Calculated properties

MnNi5P (P4/mmm), substitutional copper impurity at the nickel site (11-fold site), 1 in 20 by BEEF-vdW (remark: doubtful: it includes the strain energy of another functional's geometry) -> substitutional energy 0.55 eV
inverse trirutile O6V2W(100) slab, 4.6 Å film by hybrid DFT (HSE06) -> conduction band minimum below the vacuum level 4.44 eV
AsMgNi2O6 (R3) by hybrid DFT (HSE06) -> largest local spin magnetic moment μ_spin 1.609 Bohr magnetons
Nb2Au3 (I4/mmm), (110) surface, 6.1 Å film by DFT (PBEsol) -> surface energy σ 1.89 J/m²
vanadium digermanide(100) slab (I4/mmm), 4.9 Å film by hybrid DFT (HSE06) (remark: doubtful: it includes the strain energy of another functional's geometry) -> surface energy σ 1.71 J/m²
LaPd6Si4 (P-6m2), substitutional gallium impurity at the silicon site (9-fold site), 1 in 12 by rev-vdW-DF2 (remark: doubtful: it includes the strain energy of another functional's geometry) -> substitutional energy -0.21 eV
In3NP2(110) slab (Cmc21), 11.5 Å film by vdW-DF-C09 -> conduction band minimum below the vacuum level 4.43 eV
Au7Pd3 (C2/m), neutral palladium monovacancy (next to 10 Au and 2 Pd), 30-atom cell, Au-rich by hybrid DFT (HSE06) (remark: doubtful: it includes the strain energy of another functional's geometry) -> energy of formation 0.71 eV